DFT results

wurtzite GaP (P63mc), (11-20) surface, 5.8 Å film
functional: PBEsol+D3(BJ)
conduction band minimum below the vacuum level: 4.54 eV
lab value: GaP (cubic, F-43m): electron affinity 4 eV